DFT results

electron-induced dipolar dissociation of gaseous MoHF into F⁻ and MoH⁺
functional: r2SCAN-D4//ωB97X-D3(BJ)
remark: not checked against measurements
reaction threshold energy from thermochemistry at 0 K: 9.68 eV

gas-phase dissociative ionization e⁻ + BMe2(NHMe) → BMe2 + NHMe⁺ (rearranged) + 2 e⁻
functional: CCSD(T)//ωB97X-D3(BJ)
remark: not checked against measurements
reaction threshold energy from thermochemistry at 0 K: 11.56 eV

NbO(OH)⁺ formation from gas-phase NbO2(OH) (e⁻ + NbO2(OH) → NbO(OH)⁺ + O + 2e⁻)
functional: CCSD(T)//ωB97X-D3(BJ)
remark: not checked against measurements; some of this molecule's thresholds have a large triples correction
reaction threshold energy from thermochemistry at 0 K: 14.15 eV

gas-phase ion-pair formation e⁻ + TaCl4(OtBu) → TaCl4⁻ + OtBu⁺ (rearranged) + e⁻
functional: B2GP-PLYP-D3(BJ)//ωB97X-D3(BJ)
remark: not checked against measurements; a ground state's spin is unsure
reaction threshold energy from thermochemistry at 0 K: 8.61 eV

the gas-phase dissociative electron attachment e⁻ + SnMe3(OCH2CF3) → SnMe2(OCH2CF3) + CH3⁻
functional: ωB97M-V//ωB97X-D3(BJ)
remark: not checked against measurements
reaction threshold energy from thermochemistry at 0 K: 2.92 eV

the gas-phase ion-pair formation e⁻ + Al(NMe2)2 → Al(NMe2)⁺ + NMe2⁻ + e⁻
functional: ωB97M-V//ωB97X-D3(BJ)
remark: not checked against measurements; unsure, as CCSD(T) disagrees
reaction threshold energy from thermochemistry at 0 K: 9.04 eV

the gas-phase dissociative electron attachment e⁻ + AlCl(OiPr) → Al(OiPr) + Cl⁻
functional: PBE0-D3(BJ)//ωB97X-D3(BJ)
remark: not checked against measurements
reaction threshold energy from thermochemistry at 0 K: -0.45 eV

gas-phase dissociative ionization e⁻ + GeCpCl3 → GeCpCl2 + Cl⁺ + 2 e⁻
functional: B2GP-PLYP-D3(BJ)//ωB97X-D3(BJ)
remark: not checked against measurements
reaction threshold energy from thermochemistry at 0 K: 16.83 eV

process IrF(g) + e⁻ → Ir(g) + F⁺(g) + 2e⁻
functional: B2GP-PLYP-D3(BJ)//ωB97X-D3(BJ)
remark: not checked against measurements; includes a large, rough spin-orbit shift
reaction threshold energy from thermochemistry at 0 K: 21.36 eV

gas-phase dissociative ionization e⁻ + tBuCHO → CH3C(CH2)(CH3)CHO⁺ (rearranged) + H + 2 e⁻, parent molecule: 2,2-dimethylpropanal
functional: CCSD(T)//ωB97X-D3(BJ)
reaction threshold energy from thermochemistry at 0 K: 11.18 eV

gas-phase dissociative ionization e⁻ + Al(iBu)2 → Al(iBu) + iBu⁺ (rearranged) + 2 e⁻
functional: CCSD(T)//ωB97X-D3(BJ)
remark: not checked against measurements
reaction threshold energy from thermochemistry at 0 K: 8.35 eV

gas-phase ion-pair formation e⁻ + SiCl2(py) → SiCl(py)⁺ + Cl⁻ + e⁻, py: pyridine
functional: PBE0-D3(BJ)//ωB97X-D3(BJ)
remark: not checked against measurements
reaction threshold energy from thermochemistry at 0 K: 6.50 eV

gas-phase ion-pair formation e⁻ + AlH3(SMe2) → AlH3⁻ + Me2S⁺ + e⁻
functional: B2GP-PLYP-D3(BJ)//ωB97X-D3(BJ)
remark: not checked against measurements
reaction threshold energy from thermochemistry at 0 K: 9.14 eV

ion-pair production in the gas phase (e + CH2FCF3 → CH2F⁺ + CF3⁻ + e), parent molecule: 1,1,1,2-tetrafluoroethane
functional: B2GP-PLYP-D3(BJ)//ωB97X-D3(BJ)
remark: not checked against measurements
reaction threshold energy from thermochemistry at 0 K: 11.40 eV

electron-capture-induced dissociation of vapor-phase Zr(OH) into OH and Zr⁻
functional: r2SCAN-D4//ωB97X-D3(BJ)
remark: not checked against measurements; an atom's spin-orbit lowering may be too small
reaction threshold energy from thermochemistry at 0 K: 4.51 eV

I-loss channel forming BiI⁻ in DEA to gaseous BiI2
functional: B2GP-PLYP-D3(BJ)//ωB97X-D3(BJ)
remark: not checked against measurements; a ground state's spin is unsure
reaction threshold energy from thermochemistry at 0 K: 0.05 eV

gas-phase dissociative electron attachment e⁻ + Sb(SiMe3) → Sb⁻ + SiMe3
functional: PBE0-D3(BJ)//ωB97X-D3(BJ)
remark: not checked against measurements
reaction threshold energy from thermochemistry at 0 K: 1.29 eV

gas-phase dissociative electron attachment e⁻ + InMe2F → InMeF⁻ + CH3
functional: CCSD(T)//ωB97X-D3(BJ)
remark: not checked against measurements
reaction threshold energy from thermochemistry at 0 K: 0.71 eV

H-loss channel forming SiFBrI⁻ in DEA to gaseous SiHFBrI
functional: PBE0-D3(BJ)//ωB97X-D3(BJ)
remark: not checked against measurements
reaction threshold energy from thermochemistry at 0 K: 0.66 eV

gas-phase dissociative electron attachment e⁻ + Ta(NtBu)F2 → Ta(NtBu)F⁻ + F
functional: r2SCAN-D4//ωB97X-D3(BJ)
remark: not checked against measurements
reaction threshold energy from thermochemistry at 0 K: 5.56 eV

gas-phase ion-pair formation e⁻ + BH2(OtBu) → BH(OtBu)⁺ + H⁻ + e⁻
functional: r2SCAN-D4//ωB97X-D3(BJ)
remark: not checked against measurements
reaction threshold energy from thermochemistry at 0 K: 9.40 eV

the gas-phase dissociative electron attachment e⁻ + Si2H5(NiPr2) → SiH3SiH2N(CH(CH3)2)CHCH3⁻ (rearranged) + CH3, parent molecule: (diisopropylamino)disilane
functional: B2GP-PLYP-D3(BJ)//ωB97X-D3(BJ)
remark: not checked against measurements
reaction threshold energy from thermochemistry at 0 K: 2.18 eV

gas-phase dipolar dissociation ZrCl3(OSiH3) + e⁻ → ZrCl3⁻ + SiH3O⁺ (rearranged) + e⁻
functional: ωB97M-V//ωB97X-D3(BJ)
remark: not checked against measurements; a ground state's spin is unsure
reaction threshold energy from thermochemistry at 0 K: 10.36 eV

gas-phase dissociative electron attachment e⁻ + MoCl3(OMe) → MoCl2(OMe)⁻ + Cl
functional: B2GP-PLYP-D3(BJ)//ωB97X-D3(BJ)
remark: not checked against measurements
reaction threshold energy from thermochemistry at 0 K: 1.86 eV